Simulation summary

rev-vdW-DF2//r²SCAN+rVV10 run on adsorbed PCl3 on unpassivated Si(100) with a p(2×2) buckled-dimer reconstruction, coverage 0.85 per nm², reacted: split into P (on Si) and 3 × Cl (on Si), 3 P-Cl bonds opened (remark: the same calculation in r2SCAN+rVV10 missed its lab check; other products may be lower) finished: E_ads for reactive adsorption from the gas phase (negative if exothermic) = -4.85 eV
ωB97M-V//r²SCAN+rVV10 run on atomic N adsorbed on α-cristobalite SiO2(101) with 4.9 single silanols per nm², coverage 0.61 per nm², reacted: NH (with H from the surface, on O) (remark: the same calculation in r2SCAN+rVV10 missed its lab check; other products may be lower) finished: E_ads for reactive adsorption from the gas phase (negative if exothermic) = -1.62 eV
HSE06-D3//r²SCAN+rVV10 run on tBuCOOH adsorbed on Si0.5Ge0.5(100)-(2×1), with one H on each dimer atom, coverage 0.82 per nm², reacted: C5H11O2 (with H from the surface, on Si) (remark: not checked against measurements; one random arrangement of the alloy; other products may be lower) finished: E_ads for reactive adsorption from the gas phase (negative if exothermic) = -1.29 eV
rev-vdW-DF2 run on PH3 adsorbed on bare TiN(111), ending in Ti, coverage 1.08 per nm², reacted: split into PH (on Ti) and 2 × H (on Ti), 2 P-H bonds opened (remark: the same calculation in r2SCAN+rVV10 missed its lab check; other products may be lower) finished: E_ads for reactive adsorption from the gas phase (negative if exothermic) = -5.14 eV
HSE06-D3//r²SCAN+rVV10 run on CF2 adsorbed on Ge(100)-(2×1), with one OH and one H on each dimer, and every OH on the same side of the row, coverage 0.78 per nm², reacted: CHOF2 (with OH from the surface, on Ge) (remark: not checked against measurements; other products may be lower) finished: E_ads for reactive adsorption from the gas phase (negative if exothermic) = -2.66 eV
rev-vdW-DF2//r²SCAN+rVV10 run on GaMe3 adsorbed on bare bixbyite In2O3(111), coverage 0.56 per nm², reacted: split into GaC2H6 (on O) and CH3 (on O), 1 Ga-C bond opened (remark: not checked against measurements; electrons probably enter the slab's conduction band, so it's sensitive to the cell and method; other products may be lower) finished: E_ads for reactive adsorption from the gas phase (negative if exothermic) = -2.43 eV
rev-vdW-DF2 run on butanal adsorbed on Ru(0001), with a full layer of H in fcc hollows, coverage 0.99 per nm², reacted: C4H9O (with H from the surface, on Ru) (remark: not checked against measurements; other products may be lower) finished: E_ads for reactive adsorption from the gas phase (negative if exothermic) = -0.99 eV
r²SCAN+rVV10 run on SiH3(NMe2) adsorbed on chlorinated rutile TiO2(110), with 2.6 terminal Cl and 2.6 bridging Cl per nm², coverage 0.87 per nm², reacted: split into SiC2H8N (on O) and H (on O), 1 Si-H bond opened (remark: not checked against measurements; electrons probably enter the slab's conduction band, so it's sensitive to the cell and method; depends on the slab's thickness; other products may be lower) finished: E_ads for reactive adsorption from the gas phase (negative if exothermic) = -1.57 eV
r²SCAN+rVV10 run on trifluoroacetylacetone (enol) adsorbed on amorphous HfO2 with 6.7 OH per nm², coverage 0.84 per nm², reacted: split into C5H4O2F3 (on Hf) and H (on O), 1 O-H bond opened (remark: not checked against measurements; one small patch, and a learned potential made the glass; other products may be lower) finished: E_ads for reactive adsorption from the gas phase (negative if exothermic) = -2.04 eV
ωB97M-V//r²SCAN+rVV10 run on OH adsorbed on hydroxylated α-Al2O3(0001), with 15.3 bridging OH per nm², coverage 0.73 per nm², reacted: OH2 (with H from the surface, unbound) (remark: not checked against measurements; other products may be lower) finished: E_ads for reactive adsorption from the gas phase (negative if exothermic) = -0.83 eV
RPBE-D3//r²SCAN+rVV10 run on SiCl4 adsorbed on hydroxylated wurtzite ZnO(10-10), with 3.0 terminal OH, 3.0 bridging OH and 3.0 H2O per nm², coverage 0.75 per nm², reacted: split into SiOHCl3 (with OH from the surface, unbound) and Cl (on Zn), 1 Si-Cl bond opened (remark: not checked against measurements; other products may be lower) finished: E_ads for reactive adsorption from the gas phase (negative if exothermic) = -1.54 eV
rev-vdW-DF2//r²SCAN+rVV10 run on SiMe3Cl adsorbed on bare bixbyite Y2O3(111), coverage 0.52 per nm², reacted: split into SiC3H9 (on O and Y) and Cl (on Y), 1 Si-Cl bond opened (remark: not checked against measurements; other products may be lower) finished: E_ads for reactive adsorption from the gas phase (negative if exothermic) = -3.35 eV
HSE06-D3//r²SCAN+rVV10 run on HBr on the bare MgO(100) surface, coverage 0.71 per nm², reacted: split into Br (on Mg) and H (on O), 1 Br-H bond opened (remark: not checked against measurements; other products may be lower) finished: E_ads for reactive adsorption from the gas phase (negative if exothermic) = -1.69 eV
rev-vdW-DF2//r²SCAN+rVV10 run on BuPO3H2 adsorbed on hydroxylated monoclinic ZrO2(-111), with 4.5 bridging OH per nm², coverage 0.75 per nm², reacted: split into C4H10PO3 (on Zr) and H (on O), 1 O-H bond opened (remark: not checked against measurements; other products may be lower) finished: E_ads for reactive adsorption from the gas phase (negative if exothermic) = -2.58 eV
rev-vdW-DF2 run on HBr adsorbed on bare Ti(0001), coverage 0.84 per nm², reacted: split into Br (on Ti) and H (on Ti), 1 Br-H bond opened (remark: the same calculation in r2SCAN+rVV10 missed its lab check; the program warned about an electronic state; other products may be lower) finished: E_ads for reactive adsorption from the gas phase (negative if exothermic) = -4.06 eV
vdW-DF2 run on ClF3/Rh(111), clean surface, coverage 1.01 per nm², reacted: split into Cl (on Rh) and 3 × F (on Rh), 3 Cl-F bonds opened (remark: the same calculation in r2SCAN+rVV10 missed its lab check) finished: E_ads for reactive adsorption from the gas phase (negative if exothermic) = -7.59 eV
HSE06-D3//r²SCAN+rVV10 run on HCl adsorbed on GaN(0001), with H on three in four of the top Ga atoms, coverage 0.95 per nm², reacted: split into Cl (on Ga) and H2 (with H from the surface, unbound), 1 Cl-H bond opened (remark: not checked against measurements; the slab has an unscreened polarization field; other products may be lower) finished: E_ads for reactive adsorption from the gas phase (negative if exothermic) = -1.46 eV
RPBE-D3//r²SCAN+rVV10 run on InEt3 adsorbed on bare β-Ga2O3(010), coverage 0.73 per nm², reacted: split into InC4H10 (on O) and C2H5 (on Ga), 1 In-C bond opened (remark: not checked against measurements; the surface is metastable, as it has a lower form; other products may be lower) finished: E_ads for reactive adsorption from the gas phase (negative if exothermic) = -3.10 eV
r²SCAN+rVV10 in VASP run on F2/Mo(110), clean surface, coverage 0.89 per nm², reacted: split into 2 × F (on Mo), 1 F-F bond opened (remark: this method missed its lab check) finished: E_ads for reactive adsorption from the gas phase (negative if exothermic) = -8.62 eV